Crystal; Space group; System; Functional; Remark; Valence band maximum below the vacuum level [eV]
(01-1) Nd2(C2O4)3·6H2O surface; No. 2; outermost layer a half-occupied layer of C2H4, subsurface O, from the bulk band edges; HSE06; 4f levels left out; 6.74
BaCoO2 (barium cobalt oxide); No. 152; (01-11) face, outermost layer a half-occupied layer of Co, subsurface O, from the bulk band edges; r2SCAN+U; -; 3.84